First-principles data

Within VASP (PBE), AlSb on AlGa3Sb4 at +0% strain, cation first (remark: positive if it keeps its carrier in the second material) is found to have a valence band offset of 0.255 eV and a conduction band offset of 0.567 eV.
Within VASP (PBE), a layer of InP on −1%-strained SiGe, starting with the cation plane (remark: positive if it keeps its carrier in the second material) is found to have a valence band offset of 0.568 eV and a conduction band offset of -0.275 eV.